{"formula": "melt-quenched amorphous InGaZnO4 (quench rate 3 K/ps)", "case": "In atom (bonded to 6 O; 3.98 Å from the defect) at interstitial H (charge +1; as a hydroxyl; nearest metals Zn at 2.3 Å, In at 2.7 Å, In at 2.7 Å, In at 2.8 Å and Zn at 3.0 Å)", "xc": "r²SCAN", "remark": "such values missed their lab check, which had only other elements; a learned potential made the glass", "¹¹⁵In NMR quadrupolar coupling parameter C_Q [MHz]": 182, "quadrupolar asymmetry": 0.50}